Formula	System	Functional	Remark	Result
CH₃OH* → CH₃O* + H* on the Si-terminated NiSi₂(111) surface	-	harmonic transition-state theory on optB88-vdW//rev-vdW-DF2	the same calculation in rev-vdW-DF2 missed its lab check on barriers	log10 of the forward rate constant in s⁻¹ (200 °C) 10.2; log10 of the forward rate constant in s⁻¹ (300 °C) 10.6; log10 of the forward rate constant in s⁻¹ (400 °C) 10.9; log10 of the backward rate constant in s⁻¹ (300 °C, per site at unit coverages) -0.7; log10 of the reaction probability per collision from the gas (300 °C) -1.6
reaction Hf(N(CH3)2)2(NH)* + H* → Hf(N(CH3)2)(NH)* + HN(CH3)2* on Hf/N-terminated HfN(100)	-	harmonic transition-state theory on rev-vdW-DF2	this method missed its lab check on barriers; the program warned about an electronic state; the saddle is only one stage's, and another may be higher; DFT didn't follow the whole path	log10 of the forward rate constant in s⁻¹ (200 °C, per site at unit coverages) -11.4; log10 of the forward rate constant in s⁻¹ (300 °C, per site at unit coverages) -6.8; log10 of the forward rate constant in s⁻¹ (400 °C, per site at unit coverages) -3.6; log10 of the backward rate constant in s⁻¹ (300 °C, per site at unit coverages) 2.3
surface reaction C₂H₅(ads) + O(ads) → CH₃CH(ads) + OH(ads) on Ni(111)	-	harmonic transition-state theory on RPBE//rev-vdW-DF2	-	log10 of the forward rate constant in s⁻¹ (200 °C, per site at unit coverages) 1.4; log10 of the forward rate constant in s⁻¹ (300 °C, per site at unit coverages) 3.5; log10 of the forward rate constant in s⁻¹ (400 °C, per site at unit coverages) 4.9; log10 of the backward rate constant in s⁻¹ (300 °C, per site at unit coverages) 3.1
reaction Mo((CH3)3CN)2(N(CH3)2)2* → Mo((CH3)3CN)2(N(CH3)2)* + N(CH3)2* on Mo(110)	-	harmonic transition-state theory on r²SCAN+rVV10//rev-vdW-DF2	the same calculation in rev-vdW-DF2 missed its lab check on barriers	log10 of the forward rate constant in s⁻¹ (200 °C) 5.5; log10 of the forward rate constant in s⁻¹ (300 °C) 6.8; log10 of the forward rate constant in s⁻¹ (400 °C) 7.8; log10 of the backward rate constant in s⁻¹ (300 °C, per site at unit coverages) -4.5; log10 of the reaction probability per collision from the gas (300 °C) 0.0
H abstraction from adsorbed BH₂OC(CF₃)(CHC(CF₃)(O)), giving BHOC(CF₃)(CHC(CF₃)(O))* + H*, on Ir(111)	-	harmonic transition-state theory on rev-vdW-DF2	this method missed its lab check on barriers; a bond is so stretched that an adsorbate may be little more than its pieces; the saddle has no imaginary mode on a rigid slab; the barrier may be too low, as DFT didn't follow the whole path; the barrier may be far too high, as the path may not begin at the reactant's lowest pose	log10 of the forward rate constant in s⁻¹ (200 °C) 9.3; log10 of the forward rate constant in s⁻¹ (300 °C) 9.9; log10 of the forward rate constant in s⁻¹ (400 °C) 10.3
splitting of surface-bound Si₂H₆ into adsorbed SiH₃SiH₂ and one hydrogen adatom on the silicon-terminated (112) face of tetragonal MoSi₂ precovered with 19.4 molybdenum atoms per square nanometer	slab cell with a surface area of 1.24 nm²	harmonic transition-state theory on r²SCAN+rVV10//rev-vdW-DF2	the same calculation in rev-vdW-DF2 missed its lab check on clean surfaces' barriers; the surface itself rearranges; the layer rearranges into a lower form than its reference; an adsorbed state may be short-lived; it may split as it lands; only an estimate, as no saddle converged	log10 of the forward rate constant in s⁻¹ (200 °C) 12.6; log10 of the forward rate constant in s⁻¹ (300 °C) 12.7; log10 of the forward rate constant in s⁻¹ (400 °C) 12.8
H₂(ads) + Cl(ads) → HCl(ads) + H(ads) on Al-terminated Al₃Ti(110)	-	harmonic transition-state theory on RPBE//rev-vdW-DF2	DFT didn't follow the whole path	log10 of the forward rate constant in s⁻¹ (200 °C, per site at unit coverages) -4.5; log10 of the forward rate constant in s⁻¹ (300 °C, per site at unit coverages) -2.1; log10 of the forward rate constant in s⁻¹ (400 °C, per site at unit coverages) -0.4; log10 of the backward rate constant in s⁻¹ (300 °C, per site at unit coverages) 9.6
bond scission of adsorbed COOH that gives CO* and OH* on the Al-terminated (110) surface of Al₃Ta	-	harmonic transition-state theory on RPBE//rev-vdW-DF2	-	log10 of the forward rate constant in s⁻¹ (200 °C) 3.6; log10 of the forward rate constant in s⁻¹ (300 °C) 5.2; log10 of the forward rate constant in s⁻¹ (400 °C) 6.3; log10 of the backward rate constant in s⁻¹ (300 °C, per site at unit coverages) -2.0
the reaction CNH2* → CNH* + H* on Ni/Si-terminated NiSi(111)	-	harmonic transition-state theory on RPBE//rev-vdW-DF2	-	log10 of the forward rate constant in s⁻¹ (200 °C) 6.3; log10 of the forward rate constant in s⁻¹ (300 °C) 7.5; log10 of the forward rate constant in s⁻¹ (400 °C) 8.4; log10 of the backward rate constant in s⁻¹ (300 °C, per site at unit coverages) 3.6
the reaction TiI4* + Si* → TiI3* + SiI* on Si-terminated C49-TiSi2(021) (axes a < c < b)	-	harmonic transition-state theory on r²SCAN+rVV10//rev-vdW-DF2	the same calculation in rev-vdW-DF2 missed its lab check on barriers; the surface itself rearranges	log10 of the forward rate constant in s⁻¹ (200 °C, per site at unit coverages) 7.9; log10 of the forward rate constant in s⁻¹ (300 °C, per site at unit coverages) 8.7; log10 of the forward rate constant in s⁻¹ (400 °C, per site at unit coverages) 9.3; log10 of the backward rate constant in s⁻¹ (300 °C, per site at unit coverages) 6.0
reaction RuCl(CO)₂* → RuCl(CO)* + CO* on Ru/Si-terminated CsCl-type RuSi(110)	-	harmonic transition-state theory on rev-vdW-DF2	this method missed its lab check on barriers	log10 of the forward rate constant in s⁻¹ (200 °C) 4.3; log10 of the forward rate constant in s⁻¹ (300 °C) 5.7; log10 of the forward rate constant in s⁻¹ (400 °C) 6.7; log10 of the backward rate constant in s⁻¹ (300 °C, per site at unit coverages) 4.6
the reaction (Cp)* → cyclo[CCHCHCHCH]* + H* on Rh(111) precovered with 4.0 CO per nm²	1.01 nm² cell	harmonic transition-state theory on RPBE//rev-vdW-DF2	-	log10 of the forward rate constant in s⁻¹ (200 °C) 1.0; log10 of the forward rate constant in s⁻¹ (300 °C) 3.2; log10 of the forward rate constant in s⁻¹ (400 °C) 4.7; log10 of the backward rate constant in s⁻¹ (300 °C, per site at unit coverages) 9.2